DFT results

r²SCAN gives GaN:Sr,Si (4.17 and 4.17 cat%, respectively), layered hexagonal structure with the layers fixed flat (σ = 0, single SQS configuration, Ga<sub>44</sub>Sr<sub>2</sub>Si<sub>2</sub>N<sub>48</sub>) (remark: not checked against measurements) an a lattice parameter of 3.333 Å and a lattice parameter c of 4.743 Å.